First-principles data

1. initially bare tetragonal SrTiO3(001), SrO-ended, after replacing 5.0 O per nm² by S, reaction O(surface) + 1/2 S2(g) → S(surface) + 1/2 O2(g), 1.21 nm² cell: rev-vdW-DF2//r2SCAN+rVV10 (remark: not checked against measurements) avg. reaction energy, zero to current coverage 1.00 eV
2. GaAs(110) + 1.5 Br/nm² (adsorbed on the bare surface), reaction HBr(g) → Br(surface) + 1/2 H2(g), cell area 1.35 nm²: rev-vdW-DF2//r2SCAN+rVV10 (remark: r2SCAN+rVV10 missed its lab check on metals) avg. reaction energy, zero to current coverage -0.89 eV
3. restructured low-cristobalite SiO2(101) carrying NH2, after uptake of 0.6 HF nm⁻², reaction HF(g) → HF(surface, split or whole), cell area 1.63 nm²: rev-vdW-DF2//r2SCAN+rVV10 (remark: not checked against measurements; the surface is metastable, as it has a lower form) avg. reaction energy, zero to current coverage -1.08 eV
4. MgO(100) slab with 11.4 HCl per nm² adsorbed on its originally bare surface, reaction HCl(g) → HCl(surface, split or whole), cell area 1.41 nm²: HSE06//r2SCAN+rVV10 (remark: not checked against measurements; a rebuilt layer, which a real surface needn't reach) mean ΔE_rxn from 8.5 nm⁻² up to this coverage -0.65 eV
5. niobium (110) surface, bare before adsorption, with 13.0 × 10¹⁴ O atoms/cm² adsorbed, reaction O(g) → O(surface), cell area 0.92 nm²: RPBE//r2SCAN+rVV10 (remark: r2SCAN+rVV10 missed its lab check) avg. reaction energy, zero to current coverage -6.89 eV
6. N/Ge(100), coverage 12.5 N nm⁻², adsorbed on the clean p(2×2) buckled-dimer reconstruction, reaction 1/2 N2(g) → N(surface), cell area 1.28 nm²: rev-vdW-DF2//r2SCAN+rVV10 (remark: r2SCAN+rVV10 missed its lab check on metals; a rebuilt layer, which a real surface needn't reach) mean ΔE_rxn from 9.4 nm⁻² up to this coverage -0.15 eV
7. diamond(100)-(2×1), with one H on each dimer atom, after replacing 15.8 H per nm² by F, reaction H(surface) + 1/2 F2(g) → F(surface) + 1/2 H2(g), cell area 1.01 nm²: r2SCAN+rVV10 (remark: this method missed its lab check on metals) avg. reaction energy, zero to current coverage -1.81 eV
8. GaN(10-10), with one NH2 on each top Ga and one H on each top N, after replacing 1.0 NH2 per nm² by Cl, reaction NH2(surface) + 1/2 Cl2(g) → Cl(surface) + 1/2 N2(g) + H2(g), 0.99 nm² cell: HSE06//r2SCAN+rVV10 (remark: not checked against measurements) avg. reaction energy, zero to current coverage -1.02 eV
9. Si(100)-(2×1) passivated with one Br per dimer atom, in which 0.8 Br/nm² have been swapped for F, reaction Br(surface) + 1/2 F2(g) → F(surface) + 1/2 Br2(g), cell area 1.18 nm²: HSE06//r2SCAN+rVV10 (remark: r2SCAN+rVV10 missed its lab check on metals) avg. reaction energy, zero to current coverage -2.60 eV
10. molybdenum (211) surface, bare before adsorption, with 2.1 × 10¹⁴ S atoms/cm² adsorbed, reaction 1/2 S2(g) → S(surface), cell area 0.97 nm²: RPBE//r2SCAN+rVV10 (remark: r2SCAN+rVV10 missed its lab check; r2SCAN+rVV10's magnetism here may be an artefact) avg. reaction energy, zero to current coverage -3.07 eV, mean ΔE_rxn from 1.0 nm⁻² up to this coverage -3.13 eV
11. ruthenium (10-10) surface, bare before adsorption, with 17.4 × 10¹⁴ S atoms/cm² adsorbed, reaction 1/2 S2(g) → S(surface), cell area 0.92 nm²: RPBE//r2SCAN+rVV10 (remark: r2SCAN+rVV10 missed its lab check; a rebuilt layer, which a real surface needn't reach; r2SCAN+rVV10's magnetism here may be an artefact) avg. reaction energy, zero to current coverage -1.48 eV, mean ΔE_rxn from 13.1 nm⁻² up to this coverage -0.45 eV
12. initially bare W(110), after adsorbing 10.6 Br per nm², reaction 1/2 Br2(g) → Br(surface), 0.85 nm² cell: r2SCAN+rVV10 (remark: this method missed its lab check) avg. reaction energy, zero to current coverage -2.16 eV, mean ΔE_rxn from 7.1 nm⁻² up to this coverage -1.09 eV
13. Br-substituted bixbyite Y2O3(111) (initially bare, 6.2 O nm⁻² replaced, 2 Br for each), reaction O(surface) + 2 HBr(g) → 2 Br(surface) + H2O(g), cell area 1.94 nm²: HSE06//r2SCAN+rVV10 (remark: not checked against measurements; a rebuilt layer, which a real surface needn't reach) avg. reaction energy, zero to current coverage -1.78 eV, mean ΔE_rxn from 4.6 nm⁻² up to this coverage -0.38 eV
14. initially bare Rh(111), after adsorbing 1.3 Br per nm², reaction 1/2 Br2(g) → Br(surface), 0.75 nm² cell: rev-vdW-DF2//r2SCAN+rVV10 (remark: r2SCAN+rVV10 missed its lab check; its electronic state is in doubt; r2SCAN+rVV10's magnetism here may be an artefact) avg. reaction energy, zero to current coverage -2.15 eV
15. rearranged form of fluorinated α-Al2O3(1-102), with terminal F and bridging F, after replacing 1.6 O per nm² by 2 F each, reaction O(surface) + 2 HF(g) → 2 F(surface) + H2O(g), cell area 1.22 nm²: RPA@PBEsol//r2SCAN+rVV10 (remark: not checked against measurements; a rebuilt layer, which a real surface needn't reach) avg. reaction energy, zero to current coverage -1.72 eV
16. NbN(100) + 20.6 H/nm² (adsorbed on the bare surface), reaction 1/2 H2(g) → H(surface), cell area 0.78 nm²: rev-vdW-DF2//r2SCAN+rVV10 (remark: not checked against measurements; a rebuilt layer, which a real surface needn't reach) avg. reaction energy, zero to current coverage -0.11 eV, mean ΔE_rxn from 15.5 nm⁻² up to this coverage -0.16 eV
17. initially bare InP(110), after adsorbing 12.2 Br per nm², reaction HBr(g) → Br(surface) + 1/2 H2(g), 1.47 nm² cell: RPBE//r2SCAN+rVV10 (remark: r2SCAN+rVV10 missed its lab check on metals; a rebuilt layer, which a real surface needn't reach) avg. reaction energy, zero to current coverage -0.48 eV
18. 0.9 S/nm² adsorbed on the initially bare 4H-SiC (11-20) surface, reaction H2S(g) → S(surface) + H2(g), cell area 1.07 nm²: rev-vdW-DF2//r2SCAN+rVV10 (remark: r2SCAN+rVV10 missed its lab check on metals) avg. reaction energy, zero to current coverage -1.42 eV
19. silver (100) surface, bare before adsorption, with 24.1 × 10¹⁴ O atoms/cm² adsorbed, reaction H2O(g) → O(surface) + H2(g), cell area 1.33 nm²: rev-vdW-DF2//r2SCAN+rVV10 (remark: r2SCAN+rVV10 missed its lab check; a rebuilt layer, which a real surface needn't reach; the slab may be too thin) avg. reaction energy, zero to current coverage 2.03 eV
20. O-covered buckled-dimer Si0.5Ge0.5(100)-p(2×2) (1.6 O per nm², starting from the bare surface), reaction O(g) → O(surface), cell area 1.23 nm²: r2SCAN+rVV10 (remark: this method missed its lab check on metals; a rebuilt layer, which a real surface needn't reach; one random arrangement of the alloy) avg. reaction energy, zero to current coverage -6.72 eV
21. restructured C54 TiSi2(001) with 5.1 O nm⁻² adsorbed on the initially bare surface, reaction O(g) → O(surface), cell area 1.57 nm²: rev-vdW-DF2//r2SCAN+rVV10 (remark: not checked against measurements; a rebuilt layer, which a real surface needn't reach) avg. reaction energy, zero to current coverage -7.14 eV
22. initially bare Au(111), after adsorbing 3.4 O per nm², reaction 1/2 O2(g) → O(surface), 0.87 nm² cell: RPBE//r2SCAN+rVV10 (remark: r2SCAN+rVV10 missed its lab check; a rebuilt layer, which a real surface needn't reach) avg. reaction energy, zero to current coverage 0.26 eV, mean ΔE_rxn from 1.1 nm⁻² up to this coverage 0.19 eV
23. originally unterminated anatase TiO2(001) in which 10.9 oxygen atoms per nm² have each been exchanged for 2 fluorine, reaction O(surface) + F2(g) → 2 F(surface) + 1/2 O2(g), cell area 1.28 nm²: RPBE//r2SCAN+rVV10 (remark: not checked against measurements; a rebuilt layer, which a real surface needn't reach; the starting surface has a lower form) avg. reaction energy, zero to current coverage -4.16 eV
24. ZrN(100) + 4.8 O/nm² (adsorbed on the bare surface), reaction 1/2 O2(g) → O(surface), cell area 0.84 nm²: RPBE//r2SCAN+rVV10 (remark: not checked against measurements; a rebuilt layer, which a real surface needn't reach) avg. reaction energy, zero to current coverage -3.74 eV, mean ΔE_rxn from 2.4 nm⁻² up to this coverage -4.39 eV
25. surface formed by adsorbing HCl on bare rutile GeO2(110) at an areal density of 2.8 nm⁻², reaction HCl(g) → HCl(surface, split or whole), cell area 1.07 nm²: r2SCAN+rVV10 (remark: not checked against measurements; sensitive to the slab's thickness) avg. reaction energy, zero to current coverage -1.80 eV, mean ΔE_rxn from 1.9 nm⁻² up to this coverage -1.71 eV
26. hydroxylated monoclinic ZrO2 (001) slab, 7.5 bridging OH per nm², 0.9 OH per nm² replaced by Cl, reaction OH(surface) + 1/2 Cl2(g) → Cl(surface) + 1/2 O2(g) + 1/2 H2(g), cell area 1.07 nm²: rev-vdW-DF2//r2SCAN+rVV10 (remark: not checked against measurements) avg. reaction energy, zero to current coverage 1.57 eV
27. In0.5Ga0.5As(110) + 12.3 Cl/nm² (adsorbed on the bare surface), reaction Cl(g) → Cl(surface), cell area 1.46 nm²: HSE06//r2SCAN+rVV10 (remark: r2SCAN+rVV10 missed its lab check on metals; a rebuilt layer, which a real surface needn't reach; the alloy is an ordered stand-in) avg. reaction energy, zero to current coverage -2.74 eV
28. initially bare hexagonal La2O3(0001), after adsorbing 5.8 HCl per nm², reaction HCl(g) → HCl(surface, split or whole), 1.20 nm² cell: rev-vdW-DF2//r2SCAN+rVV10 (remark: not checked against measurements; a rebuilt layer, which a real surface needn't reach) avg. reaction energy, zero to current coverage -1.99 eV, mean ΔE_rxn from 3.3 nm⁻² up to this coverage -1.91 eV
29. iridium (100) surface, bare before adsorption, with 20.4 × 10¹⁴ O atoms/cm² adsorbed, reaction 1/2 O2(g) → O(surface), cell area 1.18 nm²: r2SCAN+rVV10 (remark: this method missed its lab check; a rebuilt layer, which a real surface needn't reach; r2SCAN+rVV10's magnetism here may be an artefact; this coverage is unstable against its neighbours, or a lower structure was missed) avg. reaction energy, zero to current coverage -1.42 eV, mean ΔE_rxn from 13.6 nm⁻² up to this coverage -0.71 eV
30. NH2/NH-terminated β-Si3N4(10-10) (4.5/4.5 per nm²) after swapping 3.0 NH2 per nm² for Cl, reaction NH2(surface) + 1/2 Cl2(g) → Cl(surface) + 1/2 N2(g) + H2(g), cell area 1.32 nm²: r2SCAN+rVV10 (remark: not checked against measurements) avg. reaction energy, zero to current coverage -0.20 eV
31. restructured fluorinated β-phase Ga2O3(010) slab with bridging and terminal F, 0.7 O per square nanometre each swapped for 2 F, reaction O(surface) + 2 HF(g) → 2 F(surface) + H2O(g), cell area 1.37 nm²: rev-vdW-DF2//r2SCAN+rVV10 (remark: not checked against measurements; a rebuilt layer, which a real surface needn't reach) avg. reaction energy, zero to current coverage -0.69 eV
32. HfN(100) + 9.8 F/nm² (adsorbed on the bare surface), reaction HF(g) → F(surface) + 1/2 H2(g), cell area 0.81 nm²: rev-vdW-DF2//r2SCAN+rVV10 (remark: not checked against measurements; a rebuilt layer, which a real surface needn't reach; r2SCAN+rVV10's magnetism here may be an artefact) avg. reaction energy, zero to current coverage -2.17 eV